{"compound": "SrPd₆P₂", "space_group": "Pa3̄, #205", "method": "DFT-r2SCAN", "ratio of the second-greatest to the greatest of the three principal plasma energies": 1, "share of sunlight that a flat surface absorbs [%]": 47, "transmittance of daylight through a film 10 nm thick [%]": 32, "plasmonic quality −ε1/ε2 at 532 nm": 0.00, "reflectance at 532 nm [%]": 45, "contrast of the reflectance between polarisations at 532 nm [points]": 0}
{"compound": "CaLaMg", "space_group": "P4/nmm, #129", "method": "r²SCAN+rVV10", "remark": "the magnetic order is undecided", "largest atomic moment [μB]": 0.16, "magnetisation [T]": 0.00, "size of the spin polarisation at Fermi level [%]": 0.00, "lead of parallel spins over the best other order [meV per magnetic atom]": 0.0}
{"compound": "α-Zr₅Si₄", "method": "DFT-r2SCAN", "net moment [μB per atom]": 0.00}
{"compound": "BaCdSbP", "space_group": "I4/mmm", "method": "r²SCAN+rVV10", "volume [Å³ per atom]": 28.1}
{"compound": "Gd₃ScO₆", "space_group": "Cmc2₁, #36", "method": "Boltzmann equation in the hybrid HSE06", "remark": "without scattering by spins", "ratio of the best direction's lattice thermal conductivity to the worst's at 300 K by the Boltzmann equation in HSE06": 1.49, "lattice thermal conductivity in HSE06 at 300 K in the worst direction [W/(m K)]": 2.81, "mean lattice thermal conductivity at 300 K by the Boltzmann equation in HSE06 [W/(m K)]": 3.34}
{"compound": "Sc2MgSi2", "space_group": "P4/mbm", "system": "(210) surface", "method": "DFT-r2SCAN", "work function [eV]": 4.19}
{"compound": "Sc₃TlO", "space_group": "Pm3̄m, #221", "method": "the Boltzmann equation for a metal (r²SCAN, scaled by Ziman's formula, with PBEsol's spin-orbit correction)", "phonon-limited resistivity at 77 K by Ziman's formula [μΩ cm]": 3.75}
{"compound": "BaFeF₄", "space_group": "Cmc2₁, #36", "method": "r²SCAN+rVV10", "theoretical band gap [eV]": 1.40}
{"compound": "RuMo2Se4", "space_group": "P-1", "system": "(100) surface", "method": "DFT-r2SCAN", "surface energy [J/m²]": 0.31}
{"compound": "ZnAl₁₀O₁₆", "space_group": "R3m, #160", "method": "DFT-r2SCAN", "theoretical Kane energy of the transition across the least direct gap [eV]": 1.56}
{"compound": "RbMn₂Te₄", "space_group": "P2/m, #10", "method": "DFT-r2SCAN", "bulk modulus [GPa]": 20}
{"compound": "Cu₂MgSiTe₃Se", "space_group": "Cm, #8", "method": "r²SCAN with independent particles and HSE06's gap, where absorption reaches 1 per μm", "remark": "by direct transitions alone, 0.16 eV above the indirect gap", "photon energy at which absorption reaches 1 per μm [eV]": 1.75}
{"compound": "CuMg₁₄ZnO₁₆", "space_group": "Pmmm, #47", "method": "r²SCAN+U", "bulk modulus [GPa]": 169}
{"compound": "inverse Heusler Fe2CoSi", "space_group": "F-43m", "method": "r²SCAN+DMFT at 600 K with a fixed double counting", "resistivity's change with a tenth of the assumed scattering rate [%]": 3, "paramagnet's power factor at 600 K by DMFT [μW/(cm K²)]": 5.4, "paramagnet's electronic thermal conductivity at 600 K by DMFT [W/(m K)]": 8.6}
{"compound": "Na₃NbO₄", "space_group": "Pmn2₁, #31", "method": "r²SCAN+U+rVV10", "theoretical band gap [eV]": 4.65}
{"compound": "CdMn₂Cl₆", "space_group": "P3̄1m, #162", "method": "r²SCAN+U+rVV10", "energy of formation [eV per atom]": -1.54}
{"compound": "MgSn₂Sb₂", "space_group": "Cmc2₁, #36", "method": "r²SCAN+rVV10", "bulk modulus [GPa]": 36}
{"compound": "MgHgTe2", "space_group": "I-42d", "system": "temperature: 300", "method": "DFT-r2SCAN", "lattice thermal conductivity along c at 300 K by the Boltzmann equation in r2SCAN [W/(m K)]": 0.81, "rise in the lattice thermal conductivity in r2SCAN at 300 K with one isotope of each element [%]": 0.91}
{"compound": "(1 1 1) Au₈GeS₆ surface", "space_group": "Pna2₁, #33", "method": "DFT-r2SCAN", "remark": "may be polar", "surface energy [J/m²]": 0.32}
{"compound": "SrCu₄Si₃", "space_group": "P4/mmm, #123", "method": "DFT-r2SCAN", "shear modulus [GPa]": 48, "Young's modulus [GPa]": 125}
{"compound": "ordered CuTe₀.₅Se₁.₅", "space_group": "Cc, #9", "method": "r²SCAN+rVV10", "lattice thermal conductivity along a at 300 K by the Boltzmann equation in r2SCAN [W/(m K)]": 1.11, "lattice thermal conductivity along b at 300 K by the Boltzmann equation in r2SCAN [W/(m K)]": 0.85, "lattice thermal conductivity along c at 300 K by the Boltzmann equation in r2SCAN [W/(m K)]": 1.00, "free path beyond which half of the heat is carried at 300 K by the Boltzmann equation in r2SCAN [nm]": 29.7, "mean lattice thermal conductivity with one isotope of each element at 300 K by the Boltzmann equation in r2SCAN [W/(m K)]": 0.95, "share of the heat-carrying phonons' scattering that is by four-phonon collisions at 300 K by the Boltzmann equation in r2SCAN [%]": 14.7}
{"compound": "YPd₂Al", "space_group": "P6₃/mmc, #194", "method": "DFT-r2SCAN", "density [g/cm³]": 7.30, "energy above competing phases [meV/atom]": -9, "cohesive energy [eV/atom]": 4.94, "states at Fermi level [per eV per atom]": 0.54}
{"compound": "Y₂Hf₂O₇ pyrochlore", "method": "AMSET without the carriers' screening of phonons (r²SCAN's bands fitted to HSE06's, with spin-orbit coupling)", "mobility of electrons at 900 K by AMSET [cm²/(V s)]": 4, "peak power factor with electrons at 900 K by AMSET [μW/(cm K²)]": 1.7, "Seebeck coefficient with 10¹⁹ electrons per cm³ at 900 K by AMSET [μV/K]": -358, "peak figure of merit with electrons at 900 K for an assumed lattice": 0.14, "mobility of electrons at 900 K by AMSET along the second-best axis [cm²/(V s)]": 4, "rate at which polar phonons scatter electrons in the pure crystal at 900 K [per ps]": 618.1}
{"compound": "YNiO3", "space_group": "Pnma", "system": "(301) surface", "method": "DFT-r2SCAN", "surface energy [J/m²]": 1.59}
{"compound": "EuB2O4", "space_group": "Pbcn", "method": "Boltzmann equation in the hybrid HSE06", "share of the lattice thermal conductivity that is tunnelling between modes at 300 K by the Boltzmann equation in HSE06 [%]": 5.98, "mean width of the phonons, as a share of their frequency, in HSE06 at 300 K [%]": 4.7}
{"compound": "In₃SbTe₃", "space_group": "Cm, #8", "method": "r²SCAN+rVV10", "shear modulus [GPa]": 15, "Young's modulus [GPa]": 38}
{"compound": "Ba₂SrTeO₆", "space_group": "C2/m, #12", "method": "DFT-HSE06", "theoretical band gap [eV]": 5.27}
{"compound": "Bi₂CdO₂Se₂", "space_group": "P4̄m2, #115", "system": "temperature: 900, bands: hse06, carriers: electrons, doping: 19", "method": "strained cells' levels (r²SCAN, without spin-orbit coupling)", "electrons' deformation potential [eV]": 1.9}
{"compound": "SrZn2O3", "space_group": "Immm", "method": "DFT-r2SCAN", "shear modulus [GPa]": 61, "Young's modulus [GPa]": 158}
{"compound": "MgTi₄O₉", "space_group": "C2/m, #12", "method": "DFT-r2SCAN", "density [g/cm³]": 4.27, "energy above competing phases [meV/atom]": 129, "cohesive energy [eV/atom]": 6.45}
{"compound": "ZnSiSb2", "space_group": "I-42d", "method": "strained cells' stresses (r²SCAN+rVV10)", "longitudinal modulus, as AMSET was given it [GPa]": 106}
{"compound": "Heusler Cu2ZrAl", "space_group": "Fm-3m", "method": "DFT-r2SCAN", "width of the hyperbolic range of photon energy [eV]": 0.00, "chroma C*": 10, "lightness L*": 72.6, "redness a*": 4, "yellowness b*": 9, "least plasma energy over polarisations [eV]": 5.47}